First-principles data

1. Ba2V3O9 (P21), Rh substituting for V (site 2 of 3), 1 in 6: HSE theoretical widest gap near the Fermi level 2.599 eV, theoretical gap between filled and empty levels 2.599 eV, net spin moment of the cell 2 μB, largest spin moment on one atom 0.771 μB
2. NbVW2 (F-43m, cubic), neutral vanadium-site vacancy (v_{V}), 32 atoms per supercell: BLYP density of states within about 0.4 eV of the Fermi level 0.810 states/eV per atom
3. ThPbBr6 (P-31c, trigonal): r²SCAN mean electronic relative permittivity 3.951, long-wavelength refractive index (mean over directions) 1.988, birefringence (extraordinary less ordinary index) 0.040
4. In2Ga3P2Sb3 (Cm): PET-OMat-S+D3(BJ) (machine-learned potential) bulk modulus 55 GPa
5. SnGeBi4Te8 (P2/m), sheet, 2 layers: r²SCAN hole mass (harmonic mean over directions) 0.970 m_e
6. YPd6Cu6 (C2/m), neutral Cu vacancy (site 1 of 2), 26-atom cell: HSE density of states within about 0.4 eV of the Fermi level 0.225 states/eV per atom
7. Co2NiCu (P3m1, trigonal): GGA-PBEsol longitudinal speed of sound in a polycrystal 6.052 km/s, transverse speed of sound in a polycrystal 3.196 km/s, elastic Debye temperature 484.0 K
8. VTe4 (P4/nbm, tetragonal), two-dimensional crystal, 2-layer: r2SCAN+D3(BJ) mean distance to the nearest neighbour 2.861 Å, height between the outermost atoms 10.47 Å, mean spacing of the layers 7.173 Å
9. Nb8Ir(100) surface (I4/mmm, tetragonal), thickness t = 9.7 Å: vdW-DF2 density of states within about 0.2 eV of the Fermi level 1.245 states/eV per atom
10. RuS (ruthenium monosulfide), neutral S-site vacancy (V_{S}) in a sheet, 36-atom supercell, Ru-rich conditions: r²SCAN defect formation energy 3.8 eV
11. CaAg2Zn2 (I4/mmm, tetragonal), neutral Zn-site vacancy (V_{Zn}), 25-atom host supercell, chemical potentials taken from the elemental phases: DFT-LDA (remark: doubtful: it includes the strain energy of another functional's geometry) defect formation energy 1.1 eV
12. SrRuFeO6 (P312, trigonal): GGA-PBEsol (remark: doubtful) energy of formation -1.6 eV per atom
13. FeCo2Pt (P4mm, tetragonal): HSE theoretical band gap 0.0 eV
14. Rh5Ni4(101) surface (I4/mmm, tetragonal), thickness t = 9.9 Å: HSE (remark: doubtful: it includes the strain energy of another functional's geometry) surface energy 1.9 J/m²
15. Cu2Al2S3Se (C2, monoclinic), substitutional Zn impurity at the Al site (Zn_{Al}), site fraction 1/8: SCAN+rVV10 theoretical widest gap near the Fermi level 2.026 eV, theoretical gap between filled and empty levels 0.000 eV
16. Ca3Cu2O4Br2 (I4/mmm, tetragonal): r2SCAN+D3(BJ)-ATM volume 16 Å³ per atom